Computed values

- titanium tantalum aluminum nitride (Ti3TaAl2N2) in #164, ordered, space group P-3m1, 0% unlike pairs: r²SCAN density of states within about 0.4 eV of the Fermi energy 0.369 states/eV per atom, total-energy difference E − E(ordered P3m1) 8.332 meV atom⁻¹
- gold indium oxide (Au6InO8) in #225: vdW-DF3-opt1 density of states within about 0.4 eV of the Fermi energy 0.434 states/eV per atom
- Ag-In-Au compound Ag12In3Au in #229: vdW-DF-C09 density of states within about 0.4 eV of the Fermi energy 0.273 states/eV per atom
- YNi4B in P6/mmm, +0.5% biaxial strain in the (0001) plane: SCAN density of states within about 0.4 eV of the Fermi energy 0.581 states/eV per atom
- Sc6Zr3SO2 in C2/m, +2.25% shear strain between [001] and [010]: HISS+SOC density of states within about 0.4 eV of the Fermi energy 0.554 states/eV per atom
- barium tantalum chromium oxide (Ba3Ta2CrO9) in #164, -2% axial strain in the [0001] direction: r2SCAN+rVV10 density of states within about 0.4 eV of the Fermi energy 0.133 states/eV per atom, near-EF spin polarization -70.96 %, maximum atom-resolved spin moment 2.300 μ_B, E_strained − E_unstrained 4.522 meV atom⁻¹, uniaxial stress (tension positive) -5.567 GPa
- Mo2HfSi3C6 in #156: revTPSS density of states within about 0.4 eV of the Fermi energy 0.310 states/eV per atom
- FePd4Zn in P4/mmm, +3.6% shear strain between [110] and [001]: GGA-PBEsol (remark: not the ground state) density of states within about 0.4 eV of the Fermi energy 0.740 states/eV per atom, maximum atom-resolved spin moment 3.074 μ_B, E_strained − E_unstrained 5.716 meV atom⁻¹, shear stress component 3.639 GPa
- Sn3MoS6Se2 in #6: LDA (remark: doubtful: the average over energy may be far from the value at the Fermi level itself, and can even change the other way) density of states within about 0.4 eV of the Fermi energy 0.267 states/eV per atom
- Pt-Al compound Pt2Al in #51, (001) plane strained biaxially by +3%, remaining dimensions unchanged: GGA-PBEsol density of states within about 0.4 eV of the Fermi energy 0.279 states/eV per atom, E_strained − E_unstrained 38.94 meV atom⁻¹, mean in-plane stress (negative in compression) 13.19 GPa
- Pt-Pd-Fe compound PtPd3Fe4 in #139, ferromagnetic order: r²SCAN density of states within about 0.4 eV of the Fermi energy 0.597 states/eV per atom, near-EF spin polarization -54.03 %, maximum atom-resolved spin moment 3.147 μ_B
- PbFeTeO6 in #149: r²SCAN (remark: doubtful) density of states within about 0.4 eV of the Fermi energy 0.263 states/eV per atom, near-EF spin polarization 70.64 %
- In2Au4SbBi in #67: rMS-RPBEl (remark: doubtful) density of states within about 0.4 eV of the Fermi energy 0.411 states/eV per atom
- Pb2Sr3Ba3SbGe3 in #5, -2% equibiaxial strain in (010): r²SCAN density of states within about 0.4 eV of the Fermi energy 0.483 states/eV per atom, E_strained − E_unstrained 6.769 meV atom⁻¹, mean in-plane stress (negative in compression) -1.616 GPa
- NbV3Se6Te2 in P3m1: rev-vdW-DF2 density of states within about 0.4 eV of the Fermi energy 0.605 states/eV per atom, near-EF spin polarization -12.90 %, maximum atom-resolved spin moment 0.907 μ_B
- Hf5Ga3 in P63/mcm, +1.6% biaxial strain in the (0001) plane, other dimensions held: optB88-vdW density of states within about 0.4 eV of the Fermi energy 0.782 states/eV per atom
- Y6As2P3Te in #12, lattice parameters set to La6As2P3Te values: HSE density of states within about 0.4 eV of the Fermi energy 0.216 states/eV per atom
- Zr8In4Zn3Ga in I4/mmm: vdW-DF2 density of states within about 0.4 eV of the Fermi energy 0.729 states/eV per atom
- platinum fluoride (Pt2F5) in #15: BEEF-vdW density of states within about 0.4 eV of the Fermi energy 0.583 states/eV per atom
- Pt5SSe8Te in #156: r2SCAN+D3(BJ) (remark: doubtful) density of states within about 0.4 eV of the Fermi energy 0.266 states/eV per atom
- La-Ag-Zn-Al compound La4AgZn2Al in #12, R-3m ordering: HSE12s density of states within about 0.4 eV of the Fermi energy 0.778 states/eV per atom
- Ti-Rh-Fe-Co compound Ti3Rh6Fe2Co in #12: GGA-PBEsol density of states within about 0.4 eV of the Fermi energy 1.064 states/eV per atom, near-EF spin polarization -16.23 %, maximum atom-resolved spin moment 2.240 μ_B
- VNbO4 in Cmm2, spins 120° spiral: LDA density of states within about 0.4 eV of the Fermi energy 0.642 states/eV per atom, maximum atom-resolved spin moment 1.108 μ_B, total energy difference ΔE relative to the FM-initialised state 42.89 meV per V atom
- vanadium selenide (V3Se4) in #2, +0.75% axial strain in the [100] direction: r²SCAN density of states within about 0.4 eV of the Fermi energy 0.469 states/eV per atom, maximum atom-resolved spin moment 1.998 μ_B
- W-Ir-Rh-Al compound W4IrRhAl6 in #164: GGA-PBEsol density of states within about 0.4 eV of the Fermi energy 0.419 states/eV per atom
- Pt4Ce3Ge2Si2 in #71, at a pressure of 6 GPa: GGA-PBEsol density of states within about 0.4 eV of the Fermi energy 2.354 states/eV per atom, maximum atom-resolved spin moment 0.004 μ_B, near-EF spin polarization 3.76 %
- Pd-Cu-Sn compound Pd2CuSn in #59: r²SCAN density of states within about 0.4 eV of the Fermi energy 0.364 states/eV per atom
- In6PSb5 in Pmmm: HSE density of states within about 0.4 eV of the Fermi energy 0.468 states/eV per atom
- CoScBC in #26: LDA density of states within about 0.4 eV of the Fermi energy 0.616 states/eV per atom
- lithium sodium fluoride (LiNa2F4) in #227: WC density of states within about 0.4 eV of the Fermi energy 1.788 states/eV per atom
- Mo3ZrSe2Te6 in #156: r2SCAN+rVV10 density of states within about 0.4 eV of the Fermi energy 0.234 states/eV per atom
- manganese silicide (Mn12Si5) in #155: r²SCAN (remark: doubtful) density of states within about 0.4 eV of the Fermi energy 0.702 states/eV per atom, near-EF spin polarization -1.82 %, maximum atom-resolved spin moment 2.723 μ_B